Relaxed structures from a DFT study of N on O's site near the interface of amorphous HfO2 on amorphous InGaZn4O7

They can include metastable forms and reference structures, such as a clean host or a free molecule. Learned potentials proposed many of the starting structures, and made any amorphous part.

A periodic cell (Ga11Hf40In11NO156Zn44, charge +3), relaxed in r2SCAN:
263
Lattice="11 0 0 0 11 0 0 0 26.5684" pbc="T T T"
O 4.458 8.388 0.102
O 0.019 7.052 0.53
O 2.976 6.28 0.622
O 9.759 9.441 0.871
In 1.514 2.435 0.99
O 6.752 8.891 1.091
Zn 0.233 10.671 1.146
Zn 7.409 7.051 1.198
O 6.213 5.524 1.293
O 2.004 9.874 1.333
Zn 5.88 1.802 1.51
O 1.157 4.398 1.495
Zn 2.93 8.227 1.475
In 8.039 10.434 1.648
O 5.157 10.982 1.552
Zn 4.46 5.889 2.006
O 10.885 1.47 2.071
O 7.829 1.401 2.229
Zn 10.207 7.838 2.191
Zn 3.335 10.96 2.265
O 2.673 1.771 2.573
O 5.408 3.259 2.647
O 8.924 4.075 2.692
Zn 6.965 4.34 2.717
Ga 9.315 2.31 2.792
O 8.477 7.207 2.795
Zn 5.596 9.004 2.808
O 4.247 7.692 2.87
Zn 1.454 5.13 3.222
O 3.434 5.357 3.606
O 0.136 6.499 3.632
O 7.097 9.953 3.641
Zn 0.98 1.812 3.789
In 3.749 3.189 3.822
O 10.3 9.171 3.897
O 4.081 10.438 4.032
In 9.063 5.689 4.15
Zn 5.829 0.253 4.422
O 1.717 3.5 4.449
O 9.969 1.841 4.533
O 2.214 8.33 4.54
O 7.112 4.866 4.629
Zn 8.295 8.78 4.643
Ga 3.587 6.955 4.664
Ga 0.43 7.94 4.762
Zn 10.208 10.914 4.767
O 1.324 0.26 5.109
O 5.054 2.021 5.055
Ga 2.778 9.977 5.199
Zn 6.404 3.339 5.486
O 8.302 7.18 5.684
O 5.088 7.374 5.651
Zn 1.07 4.683 5.929
O 10.079 4.947 5.869
Zn 9.591 3.054 6.131
Zn 6.543 6.128 6.101
O 8.916 10.317 6.1
O 2.437 6.083 6.216
O 6.044 10.815 6.392
O 0.13 7.908 6.566
Ga 1.214 1.344 6.653
O 7.798 2.388 6.714
Zn 5.387 8.952 6.728
Zn 4.715 1.266 6.801
Ga 7.731 0.473 6.933
O 0.499 2.994 6.922
O 5.354 4.48 6.854
O 3.322 9.446 6.904
In 9.481 6.565 7.34
O 2.881 1.099 7.393
Zn 10.287 9.541 7.408
Zn 3.726 5.275 7.49
Zn 2.002 7.661 7.555
O 0.056 0.339 7.674
O 7.632 5.509 7.95
O 6.366 8.322 8.324
In 6.587 3.649 8.41
O 5.245 2.013 8.513
Ga 2.674 10.453 8.47
O 7.722 0.264 8.741
Zn 0.649 3.882 8.721
O 10.716 5.575 8.726
O 9.422 8.371 8.747
O 3.478 6.907 8.818
O 1.409 9.127 8.791
O 2.614 4.149 8.863
Zn 3.323 2.361 9.199
Ga 0.226 0.933 9.424
Zn 4.644 8.359 9.411
Zn 5.752 0.537 9.63
In 6.741 6.456 9.582
O 4.196 10.247 9.591
O 2.033 0.786 9.811
O 10.657 2.605 9.793
In 7.729 9.34 9.773
O 5.333 4.905 10.003
In 10.955 8.95 10.333
Zn 8.273 1.371 10.389
O 7.362 3.132 10.393
In 3.276 5.521 10.427
O 10.1 10.88 10.366
Ga 10.29 5.93 10.453
O 6.053 8.003 10.822
O 8.433 6.136 10.856
O 4.066 2.105 11.029
O 0.56 7.109 11.066
O 6.918 10.98 11.081
Zn 5.565 3.366 11.339
In 3.305 -0.001 11.507
O 8.939 8.869 11.487
Zn 8.416 4.283 11.605
Zn 10.763 2.643 11.747
O 10.411 4.566 11.711
O 1.567 9.798 11.908
O 2.272 4.606 12.055
O 3.701 6.887 12.086
Zn 2.069 7.965 12.17
Zn 9.374 10.648 12.209
O 9.073 1.623 12.255
Zn 2.73 2.689 12.37
Zn 8.278 7.392 12.517
Ga 5.158 7.961 12.503
O 4.675 9.738 12.569
O 1.01 1.839 12.948
Zn 6.341 10.791 12.906
Zn 0.571 5.459 13.039
O 5.129 4.019 13.147
O 3.688 0.951 13.438
O 6.511 7.05 13.391
O 8.173 4.136 13.539
Zn 3.484 5.155 13.568
O 6.519 1.625 13.743
Zn 1.016 10.884 13.652
Ga 8.241 2.301 13.798
O 1.357 7.139 13.77
O 10.171 10.005 13.85
Zn 6.473 5.108 13.924
O 9.512 6.701 13.873
Zn 10.719 8.159 14.272
O 7.099 9.604 14.261
O 2.94 3.234 14.389
Hf 4.783 2.239 14.63
O 10.921 4.302 14.624
Zn 4.041 10.265 14.571
O 4.46 8.226 14.745
Hf 1.113 2.711 14.948
O 2.143 9.746 14.868
O 9.273 1.557 15.133
Hf 9.272 5.29 15.312
Hf 8.683 10.366 15.307
O 3.087 5.776 15.398
Hf 2.527 7.733 15.408
Hf 6.449 7.857 15.475
O 0.93 0.878 15.575
O 7.236 5.919 15.574
O 4.723 0.696 15.987
O 5.092 3.772 16.025
O 0.585 8.01 16.144
O 8.405 8.386 16.079
O 8.176 3.807 16.212
O 7.483 0.503 16.501
O 10.164 10.064 16.597
O 1.805 3.296 16.787
Hf 1.24 10.3 16.814
Hf 3.365 4.598 17.018
O 5.37 6.582 16.997
O 5.821 9.115 16.984
Hf 8.713 2.088 17.131
O 9.783 6.066 17.13
O 2.834 8.787 17.202
Hf 6.559 4.75 17.31
Hf 9.983 8.093 17.382
Hf 5.8 0.066 17.603
O 10.236 3.542 18.011
O 1.876 0.689 18.085
Hf 4.427 7.953 18.139
O 2.934 6.212 18.231
O 10.1 1.072 18.274
O 7.211 2.86 18.267
Hf 0.861 2.303 18.522
O 4.859 4.306 18.478
O 0.21 9.437 18.632
O 7.654 5.84 18.762
O 8.688 8.657 18.904
O 7.478 0.255 18.965
O 4.711 9.867 18.981
O 5 1.477 19.125
Hf 9.537 5.066 19.148
O 2.283 3.784 19.17
O 0.32 6.9 19.443
Hf 9.365 10.626 19.518
O 5.578 7.384 19.801
Hf 1.904 5.696 19.948
Hf 4.144 3.222 20.003
Hf 7.24 1.961 20.164
Hf 7.596 7.591 20.177
O 8.657 3.592 20.323
Hf 1.048 8.799 20.298
Hf 4.301 0.033 20.502
O 0.549 2.011 20.547
O 2.814 7.629 20.492
O 2.364 10.35 20.572
O 10.942 4.685 20.712
O 8.985 1.13 20.83
O 8.92 6.396 20.945
O 10.872 10.364 21.041
O 5.861 3.222 21.075
O 3.272 1.721 21.213
O 3.465 4.87 21.204
O 6.162 0.508 21.341
O 8.318 9.474 21.281
Hf 4.587 7.556 21.581
Hf 9.927 2.817 21.687
Hf 1.525 0.75 21.839
O 4.699 9.506 21.872
O 0.027 8.128 22.076
Hf 10.379 6.049 22.242
O 1.457 6.062 22.186
O 6.626 7.868 22.171
O 5.75 5.53 22.333
Hf 6.71 9.985 22.472
O 7.992 2.46 22.735
Hf 9.921 9.934 22.842
O 1.099 3.294 22.95
O 10.756 1.03 23.009
Hf 6.26 3.372 23.049
Hf 2.598 4.536 23.048
O 9.606 4.473 23.096
O 1.828 9.76 23.068
N 6.632 5.539 23.214
O 3.678 7.214 23.339
Hf 1.611 7.758 23.457
O 8.221 10.818 23.57
O 4.254 3.581 23.688
O 8.915 8.191 23.743
O 2.275 1.11 23.865
O 5.813 1.546 24.003
Hf 7.135 7.415 24.286
O 0.044 6.764 24.422
O 6.16 9.144 24.466
Hf 0.527 2.254 24.661
O 10.87 9.649 24.703
Hf 7.804 1.401 24.751
O 2.384 5.624 24.753
Hf 4.019 1.991 25
Zn 9.153 4.057 24.96
Hf 1.975 10.385 25.04
O 7.315 3.547 25.076
O 5.684 6.104 25.125
O 9.598 1.99 25.22
O 2.254 8.355 25.286
Hf 3.87 6.961 25.451
O 10.957 4.086 25.599
Hf 9.989 8.072 25.637
O 3.875 10.989 25.585
O 2.308 2.981 25.703
O 8.244 7.072 25.957
O 0.934 0.774 26.157
O 7.235 0.241 26.277
Zn 6.054 4.387 26.294
Hf 5.548 10.015 26.331
Hf 1.091 5.517 26.395
O 5.058 2.697 26.505

A periodic cell (Ga11Hf40In11NO156Zn44, charge +2, net moment 1 μB), relaxed in r2SCAN:
263
Lattice="11 0 0 0 11 0 0 0 26.5684" pbc="T T T"
O 4.421 8.463 0.148
O 10.966 7.164 0.601
O 2.931 6.383 0.65
In 1.442 2.546 0.888
O 9.707 9.534 0.904
Zn 0.171 10.796 1.033
O 6.721 8.942 1.103
O 1.962 9.976 1.214
O 6.169 5.551 1.333
Zn 7.341 7.1 1.258
O 5.151 0.004 1.533
Zn 5.853 1.831 1.485
O 1.172 4.487 1.515
Zn 2.878 8.329 1.476
In 7.976 10.504 1.654
O 10.846 1.559 2.029
Zn 4.417 5.976 2.005
Zn 3.302 0.066 2.16
O 7.797 1.474 2.21
Zn 10.159 7.936 2.23
O 2.614 1.857 2.495
O 5.404 3.245 2.684
O 8.893 4.139 2.694
Zn 6.926 4.37 2.728
Zn 5.502 9.141 2.736
Ga 9.287 2.373 2.766
O 8.429 7.289 2.859
O 4.193 7.77 2.884
Zn 1.433 5.176 3.25
O 3.417 5.402 3.618
Zn 0.955 1.851 3.732
O 0.096 6.521 3.676
O 7.046 10.016 3.651
In 3.703 3.217 3.786
O 10.273 9.2 3.921
O 4.006 10.52 3.977
In 9.032 5.724 4.164
Zn 5.766 0.297 4.422
O 9.931 1.879 4.509
O 1.689 3.524 4.459
O 7.085 4.892 4.647
O 2.174 8.364 4.555
Zn 8.223 8.766 4.579
Ga 3.565 7.009 4.655
Zn 10.151 10.956 4.743
Ga 0.394 7.965 4.79
O 1.287 0.31 5.085
O 4.987 2.054 5.072
Ga 2.741 10.027 5.169
Zn 6.341 3.367 5.473
O 8.263 7.213 5.71
O 5.046 7.395 5.682
Zn 1.03 4.699 5.936
O 10.039 4.966 5.885
Zn 9.545 3.073 6.113
Zn 6.512 6.154 6.113
O 8.879 10.364 6.095
O 2.39 6.106 6.236
O 5.995 10.842 6.397
Ga 1.179 1.362 6.641
O 0.091 7.932 6.591
O 7.752 2.412 6.716
Zn 5.353 8.979 6.744
Zn 4.667 1.294 6.81
Ga 7.683 0.498 6.931
O 0.446 3.001 6.926
O 5.33 4.505 6.869
O 3.291 9.499 6.879
O 2.838 1.135 7.41
In 9.45 6.577 7.352
Zn 10.205 9.564 7.385
Zn 3.696 5.294 7.484
Zn 1.974 7.668 7.561
O 0.07 0.316 7.683
O 7.61 5.521 7.973
O 6.337 8.335 8.341
In 6.572 3.654 8.406
O 5.222 2.026 8.522
Ga 2.651 10.466 8.463
O 7.7 0.271 8.74
Zn 0.619 3.881 8.723
O 10.684 5.574 8.737
O 3.468 6.906 8.83
O 9.394 8.386 8.752
O 1.435 9.107 8.825
O 2.585 4.152 8.867
Zn 3.295 2.365 9.209
Ga 0.214 0.925 9.428
Zn 4.621 8.362 9.434
Zn 5.736 0.543 9.625
In 6.716 6.455 9.605
O 4.182 10.255 9.584
O 2.016 0.781 9.828
O 10.645 2.594 9.806
In 7.702 9.342 9.784
O 5.318 4.896 10.016
In 10.939 8.94 10.316
Zn 8.262 1.361 10.396
O 7.352 3.123 10.394
In 3.263 5.512 10.429
O 10.086 10.869 10.367
Ga 10.269 5.918 10.468
O 6.028 7.996 10.847
O 8.415 6.121 10.873
O 4.049 2.095 11.034
O 0.538 7.104 11.067
O 6.899 10.976 11.081
Zn 5.554 3.349 11.333
O 8.921 8.859 11.493
In 3.298 10.983 11.508
Zn 8.403 4.264 11.617
O 10.4 4.549 11.72
Zn 10.756 2.625 11.762
O 1.56 9.79 11.916
O 2.263 4.586 12.058
O 3.686 6.872 12.094
Zn 2.051 7.953 12.163
Zn 9.384 10.626 12.22
O 9.068 1.597 12.261
Zn 2.717 2.667 12.384
Zn 8.269 7.381 12.531
Ga 5.14 7.942 12.545
O 4.672 9.729 12.574
Zn 6.35 10.757 12.912
O 0.996 1.828 12.978
Zn 0.569 5.432 13.047
O 5.126 3.993 13.143
O 3.671 0.934 13.442
O 6.507 7.009 13.402
O 8.173 4.098 13.549
Zn 3.487 5.134 13.56
O 6.519 1.592 13.747
Zn 1.015 10.869 13.667
Ga 8.243 2.263 13.815
O 1.354 7.116 13.764
Zn 6.47 5.067 13.941
O 9.511 6.665 13.873
O 10.181 9.972 13.857
Zn 10.715 8.123 14.286
O 7.115 9.557 14.255
O 2.942 3.214 14.397
Hf 4.785 2.212 14.63
O 10.934 4.276 14.636
Zn 4.04 10.248 14.575
O 4.471 8.201 14.718
O 2.14 9.728 14.874
Hf 1.128 2.693 14.983
O 9.278 1.506 15.137
Hf 9.273 5.252 15.316
Hf 8.694 10.309 15.321
O 3.098 5.757 15.386
Hf 2.531 7.709 15.395
Hf 6.462 7.812 15.488
O 0.93 0.862 15.61
O 7.244 5.873 15.586
O 4.732 0.674 15.988
O 5.112 3.749 16.003
O 0.594 7.953 16.143
O 8.418 8.329 16.087
O 8.196 3.755 16.213
O 7.498 0.446 16.504
O 10.175 10.004 16.611
O 1.854 3.283 16.822
Hf 1.249 10.262 16.834
Hf 3.402 4.598 17.02
O 5.356 6.538 16.987
O 5.825 9.078 16.978
Hf 8.739 2.033 17.145
O 9.786 6.008 17.136
O 2.842 8.75 17.183
Hf 6.579 4.683 17.317
Hf 10.013 8.029 17.413
Hf 5.811 0.031 17.61
O 10.267 3.468 17.98
O 1.912 0.647 18.084
Hf 4.428 7.917 18.137
O 2.946 6.171 18.245
O 10.108 1.007 18.304
O 7.216 2.792 18.252
Hf 0.896 2.258 18.525
O 4.874 4.243 18.47
O 0.225 9.395 18.647
O 7.642 5.756 18.755
O 8.688 8.564 18.913
O 7.457 0.189 18.965
O 4.691 9.855 18.959
Hf 9.536 4.998 19.136
O 5.075 1.474 19.187
O 2.299 3.744 19.269
O 0.338 6.871 19.393
Hf 9.339 10.538 19.522
O 5.575 7.366 19.792
Hf 1.884 5.671 19.977
Hf 4.175 3.235 20.058
Hf 7.198 1.899 20.182
Hf 7.601 7.5 20.224
O 8.657 3.502 20.284
Hf 1.007 8.76 20.347
O 0.592 1.916 20.522
O 2.775 7.628 20.463
Hf 4.332 10.995 20.518
O 2.369 10.305 20.591
O 10.958 4.606 20.661
O 8.925 1.015 20.831
O 8.994 6.293 20.878
O 5.898 3.283 21.133
O 10.81 10.289 21.057
O 3.333 1.676 21.192
O 3.652 5.042 21.185
O 8.241 9.325 21.27
O 6.174 0.433 21.396
Hf 4.519 7.539 21.546
Hf 9.957 2.652 21.588
Hf 1.592 0.717 21.865
O 4.688 9.458 21.884
O 10.925 8.006 22.12
O 1.434 6.03 22.191
O 6.54 7.661 22.197
Hf 10.335 5.845 22.291
Hf 6.729 9.863 22.529
O 8.078 2.474 22.731
O 1.656 3.245 22.89
Hf 9.953 9.898 22.926
O 10.826 1.086 22.966
O 7.282 5.345 22.998
Hf 6.399 3.427 23.087
Hf 2.83 4.724 23.085
O 1.652 9.738 23.051
O 10.266 3.952 23.176
O 3.642 7.112 23.303
N 8.476 5.78 23.482
Hf 1.516 7.709 23.502
O 8.235 10.882 23.48
O 2.348 1.057 23.842
O 4.458 3.757 23.759
O 8.794 8.427 23.897
O 5.872 1.606 23.993
Hf 7.116 7.183 24.29
Hf 0.584 2.446 24.5
O 10.966 6.794 24.527
O 6.128 9.078 24.457
Hf 7.876 1.413 24.735
O 2.319 5.73 24.803
O 10.854 9.711 24.797
Zn 9.212 4.092 24.935
Hf 4.061 2.042 24.95
O 7.364 3.59 25.085
Hf 1.95 10.449 25.058
O 9.652 2.028 25.177
O 5.607 6.123 25.202
O 2.283 8.425 25.238
Hf 3.854 7.037 25.481
O 3.9 0.048 25.586
O 2.359 3.024 25.629
O 10.987 4.117 25.717
Hf 9.869 8.159 25.698
O 8.169 7.122 26.047
O 0.919 0.898 26.086
O 7.255 0.247 26.248
Hf 5.566 10.018 26.247
Zn 6.031 4.433 26.278
Hf 1.04 5.649 26.438
O 5.07 2.729 26.492

A periodic cell (Ga11Hf40In11NO156Zn44, charge +2, net moment 1 μB), relaxed in r2SCAN:
263
Lattice="11 0 0 0 11 0 0 0 26.5684" pbc="T T T"
O 4.382 8.466 0.109
O 2.894 6.361 0.646
O 10.911 7.155 0.558
O 9.697 9.534 0.847
In 1.544 2.532 0.935
O 6.786 8.893 0.945
Zn 7.39 7.027 1.09
Zn 0.173 10.764 1.113
O 1.969 9.969 1.217
Zn 5.8 1.764 1.391
O 6.17 5.535 1.385
Zn 2.86 8.305 1.45
O 1.104 4.471 1.471
In 7.948 10.519 1.536
O 5.143 10.907 1.456
O 10.889 1.555 2.04
Zn 4.419 6.001 1.999
O 7.819 1.467 2.126
Zn 3.328 0.013 2.183
Zn 10.135 7.93 2.203
O 2.661 1.821 2.52
O 8.9 4.114 2.634
Zn 5.553 9.087 2.616
Ga 9.298 2.346 2.747
O 5.431 3.155 2.653
Zn 6.927 4.311 2.732
O 8.412 7.236 2.761
O 4.196 7.783 2.858
Zn 1.441 5.165 3.206
O 3.426 5.395 3.596
O 0.102 6.516 3.635
O 7.048 9.989 3.561
Zn 0.966 1.842 3.754
In 3.746 3.209 3.792
O 10.268 9.187 3.883
O 4 10.53 3.993
In 9.032 5.712 4.113
Zn 5.775 0.249 4.408
O 1.708 3.526 4.423
O 9.92 1.867 4.497
O 2.177 8.357 4.538
Zn 8.215 8.765 4.541
O 7.108 4.846 4.64
Ga 3.566 7 4.651
Zn 10.148 10.94 4.737
Ga 0.393 7.955 4.761
O 1.272 0.291 5.089
O 5.01 2.038 5.073
Ga 2.74 10.016 5.177
Zn 6.371 3.334 5.5
O 8.271 7.2 5.653
O 5.061 7.377 5.657
O 10.046 4.961 5.845
Zn 1.04 4.695 5.908
Zn 9.551 3.071 6.105
Zn 6.521 6.128 6.093
O 8.877 10.338 6.08
O 2.404 6.098 6.218
O 6.009 10.821 6.377
Ga 1.175 1.348 6.649
O 0.093 7.926 6.563
O 7.77 2.393 6.725
Zn 5.36 8.956 6.734
Zn 4.676 1.271 6.806
Ga 7.693 0.477 6.934
O 0.464 3.003 6.903
O 5.332 4.491 6.867
O 3.297 9.472 6.88
In 9.453 6.573 7.321
O 2.841 1.106 7.395
Zn 10.222 9.556 7.388
Zn 3.698 5.286 7.491
Zn 1.977 7.664 7.553
O 0.037 0.332 7.682
O 7.615 5.515 7.946
O 6.341 8.323 8.326
In 6.561 3.649 8.423
O 5.217 2.009 8.521
Ga 2.66 10.455 8.47
O 7.694 0.257 8.743
Zn 0.63 3.881 8.711
O 10.69 5.575 8.713
O 9.397 8.377 8.742
O 3.463 6.901 8.824
O 1.41 9.117 8.799
O 2.596 4.147 8.875
Zn 3.301 2.358 9.223
Ga 0.218 0.926 9.433
Zn 4.629 8.35 9.428
Zn 5.735 0.535 9.639
In 6.735 6.451 9.589
O 4.183 10.242 9.593
O 2.025 0.779 9.822
O 10.658 2.6 9.8
In 7.707 9.336 9.788
O 5.328 4.897 10.018
In 10.943 8.941 10.327
Zn 8.257 1.356 10.412
O 7.35 3.12 10.401
In 3.268 5.518 10.445
O 10.088 10.874 10.372
Ga 10.283 5.918 10.45
O 6.052 7.997 10.828
O 8.428 6.121 10.861
O 4.06 2.092 11.052
O 0.55 7.103 11.064
O 6.9 10.976 11.093
Zn 5.558 3.362 11.367
O 8.934 8.859 11.492
In 3.305 10.984 11.532
Zn 8.415 4.267 11.617
O 10.411 4.554 11.707
Zn 10.76 2.629 11.761
O 1.565 9.791 11.918
O 2.278 4.603 12.079
O 3.702 6.894 12.078
Zn 2.063 7.957 12.185
Zn 9.39 10.631 12.23
O 9.067 1.605 12.274
Zn 2.724 2.677 12.388
Zn 8.294 7.377 12.536
Ga 5.165 7.944 12.523
O 4.684 9.721 12.577
Zn 6.343 10.777 12.932
O 1.01 1.823 12.955
Zn 0.553 5.451 13.056
O 5.129 4.008 13.176
O 6.525 7.037 13.403
O 3.708 0.915 13.476
O 8.169 4.11 13.544
Zn 3.468 5.118 13.626
Zn 1.022 10.864 13.682
O 6.517 1.607 13.777
Ga 8.243 2.277 13.834
O 1.376 7.117 13.783
Zn 6.475 5.096 13.943
O 9.529 6.659 13.881
O 10.182 9.97 13.86
Zn 10.726 8.125 14.311
O 7.116 9.588 14.28
O 2.943 3.199 14.388
O 10.909 4.273 14.618
Zn 4.053 10.239 14.605
Hf 4.784 2.213 14.675
O 4.479 8.211 14.769
O 2.153 9.72 14.893
Hf 1.118 2.705 14.976
O 9.266 1.515 15.16
Hf 9.259 5.25 15.332
Hf 8.707 10.33 15.34
Hf 2.542 7.702 15.439
O 3.087 5.745 15.451
Hf 6.476 7.842 15.507
O 0.948 0.863 15.571
O 7.241 5.894 15.591
O 4.747 0.69 16.049
O 5.083 3.745 16.074
O 8.443 8.347 16.092
O 8.137 3.752 16.204
O 0.606 7.948 16.156
O 7.515 0.436 16.566
O 10.213 10.024 16.597
O 1.807 3.312 16.795
Hf 1.27 10.308 16.846
O 5.377 6.559 17.015
O 5.855 9.098 17.018
Hf 3.38 4.591 17.126
O 9.785 6.034 17.133
Hf 8.714 2.061 17.186
O 2.842 8.783 17.231
Hf 6.56 4.69 17.336
Hf 10.052 8.062 17.433
Hf 5.834 0.058 17.672
O 10.229 3.489 17.891
O 1.886 0.729 18.083
Hf 4.447 7.933 18.161
O 10.123 1.057 18.31
O 7.241 2.854 18.343
O 2.947 6.216 18.283
Hf 0.877 2.342 18.539
O 4.904 4.275 18.548
O 0.238 9.46 18.641
O 7.666 5.814 18.764
O 8.67 8.666 18.879
O 4.755 9.852 19.012
O 7.497 0.291 19.05
O 2.405 3.754 19.148
Hf 9.632 5.029 19.116
O 5.06 1.462 19.26
O 0.338 6.952 19.32
Hf 9.384 10.608 19.546
O 5.535 7.274 19.789
Hf 1.828 5.68 19.986
Hf 7.609 7.452 20.049
Hf 4.17 3.185 20.089
Hf 7.254 1.972 20.318
O 8.707 3.621 20.336
Hf 1.097 8.783 20.297
O 0.126 4.478 20.368
O 0.642 1.95 20.559
O 2.435 10.297 20.604
Hf 4.389 10.928 20.612
O 2.745 7.54 20.668
O 9.112 6.436 20.834
O 9.053 1.154 20.869
O 10.943 10.407 21.023
O 5.879 3.337 21.163
O 3.336 1.653 21.299
O 3.392 4.942 21.285
O 8.444 9.513 21.295
O 6.222 0.436 21.467
Hf 10.053 2.822 21.594
Hf 4.693 7.193 21.657
O 4.82 9.285 21.816
Hf 1.581 0.694 21.865
O 6.788 7.741 22.003
O 0.054 8.254 22.091
O 1.148 6.039 22.28
Hf 6.768 9.78 22.454
Hf 10.012 6.541 22.616
O 7.955 2.529 22.706
O 5.793 5.741 22.774
Hf 9.923 10.043 22.808
O 0.872 3.361 22.948
O 10.729 1.044 23.016
O 9.502 4.559 23.036
Hf 6.294 3.759 23.087
Hf 2.421 4.593 23.092
O 1.847 9.824 23.122
N 8.283 5.158 23.192
O 3.609 7.289 23.381
Hf 1.638 7.802 23.453
O 4.162 3.702 23.641
O 8.909 8.054 23.623
O 8.174 10.764 23.606
O 2.207 1.187 23.878
O 5.782 1.811 23.99
Hf 7.032 6.971 24.066
O 6.204 8.86 24.394
O 0.012 6.868 24.54
Hf 7.736 1.476 24.561
Hf 0.424 2.292 24.658
O 10.777 9.687 24.691
O 2.301 5.714 24.772
Hf 3.973 2.075 24.879
Hf 1.966 10.423 25.096
O 7.237 3.656 25.194
O 9.5 2.049 25.268
O 5.606 6.119 25.331
O 2.173 8.402 25.313
O 3.917 0.004 25.437
Hf 3.842 7.002 25.468
O 2.198 3.097 25.591
Zn 9.014 4.03 25.569
O 10.848 4.189 25.626
Hf 9.848 8.148 25.654
O 8.207 6.937 25.83
Hf 5.577 9.953 26.129
O 7.108 0.332 26.156
O 0.907 0.852 26.153
Zn 5.851 4.403 26.381
Hf 1.01 5.647 26.398
O 4.835 2.747 26.528
